DFT results

orthorhombic Ba$_{2}$MgAs$_{2}$ (100) surface (Cmc2$_{1}$, no. 36), 4.5 Å film; HSE12s; calculated electronic band gap: 1.36 eV
SrMg7Al5 (Cm); PBEsol; DOS within ~0.4 eV of E$_{F}$: 0.399 states/eV per atom
monoclinic Ga$_{5}$PAs$_{2}$Sb$_{2}$ (Cm, no. 8); PBEsol; volume per atom: 24.3 A^3/atom
monoclinic Ba$_{2}$Bi$_{2}$O$_{2}$Se$_{3}$ (C2/m, no. 12), germanium-for-bismuth substitution, 1 in 6; SevenNet-l3i5 (machine-learned potential); substitution energy: 0.08 eV
rhombohedral TaIrCoAl (R3m, no. 160); r2SCANh; calculated width of the largest electronic gap close to E$_{F}$: 1.073 eV; calculated HOMO-LUMO gap: 1.073 eV; maximum spin magnetic moment on a single atom: 1.774 μB
A15 Mo$_{3}$Ir, gold-for-molybdenum substitution, 1 in 24; PBEsol; substitution energy: 0.97 eV
AgCuHgSiS4 (I-4), (100) surface, 11.0 Å film; r2SCAN; vacuum work function: 5.71 eV
orthorhombic ScOCl (Pmmn, no. 59), 2D sheet, 3 layers; rVV10; calculated electronic band gap: 4.17 eV
tetragonal Mg$_{2}$Rh (110) surface (I4/mmm, no. 139), 4.5 Å film; r2SCAN; calculated electronic band gap: 0.00 eV
CsAcS2 (R-3m), As substituting for S, 1 in 14; r2SCAN; substitution energy: 3.30 eV
orthorhombic V$_{3}$WO$_{8}$ (Immm, no. 71); WC (remark: doubtful: it includes the strain energy of another functional's geometry); E$_{f}$: -2.46 eV/atom
orthorhombic BaSrCu$_{2}$Ge$_{6}$ (Amm2, no. 38); r2SCAN; v$_{t}$ (polycrystal): 2.439 km s⁻¹; θ$_{D}$ from the mean sound velocity: 294.8 K
TiAl3-type VPd$_{3}$ (100) surface, 7.6 Å film; v2-sregTM (remark: not the ground state); DOS within ~0.2 eV of E$_{F}$: 0.902 states/eV per atom; spin polarization near E$_{F}$: 37.97 %; maximum spin magnetic moment on a single atom: 1.480 μB
tetragonal Ga$_{4}$AlSb$_{5}$ (I$\bar{4}$m2, no. 119); HISS; calculated electronic band gap: 1.25 eV; vs experiment: Al0.2Ga0.8Sb (alloy, F-43m): band gap = 0.94 eV (300 K, cast ingot, p-type 8.6e17 to 2.8e18 cm-3, optical)
monoclinic Cs$_{2}$U$_{2}$O$_{7}$ (C2/m, no. 12); DD-r2SCANH; calculated width of the largest electronic gap close to E$_{F}$: 4.716 eV; calculated HOMO-LUMO gap: 4.716 eV
monoclinic Sn$_{3}$PtS$_{8}$ (P2/m, no. 10); rev-vdW-DF2; volume per atom: 22.0 A^3/atom
alpha-SrUO$_{4}$; PBEsol; lattice parameter along the a axis: 3.891 Å; cell parameter along the c axis: 18.47 Å; vs experiment: a = 3.99, c = 18.37 Å
ScPdGa (P-62m); TASK; calculated electronic band gap: 0.00 eV
PuBr3 (Cmcm), sheet, 2 layers; rVV10+SOC (remark: doubtful); DOS within ~0.2 eV of E$_{F}$: 1.557 states/eV per atom
tetragonal TaNb$_{2}$W$_{5}$ (I4/mmm, no. 139), molybdenum-for-tantalum substitution, 1 in 4; r2SCAN+SOC; DOS within ~0.4 eV of E$_{F}$: 0.469 states/eV per atom
theta-TaN (P$\bar{6}$m2, no. 187), hydrogen-for-nitrogen substitution, 12.5% H; AM05; DOS within ~0.4 eV of E$_{F}$: 0.336 states/eV per atom
tetragonal Pd$_{5}$CuAs (P4/mmm, no. 123), neutral palladium antisite on the copper site, 28-atom cell, from the pure elements; r2SCAN+SOC (remark: doubtful: it includes the strain energy of another functional's geometry); E$_{f}$: 0.16 eV
orthorhombic Cs$_{4}$CdHgTe$_{4}$ (I222, no. 23); HSE06; alloy formation enthalpy from the Ibam parent compounds Cs$_{2}$CdTe$_{2}$ and Cs$_{2}$HgTe$_{2}$: 0.590 meV atom⁻¹
tetragonal Au$_{2}$CuIn (I$\bar{4}$m2, no. 119), lead-for-indium substitution, 1 in 9; r2SCAN+SOC; DOS within ~0.4 eV of E$_{F}$: 0.281 states/eV per atom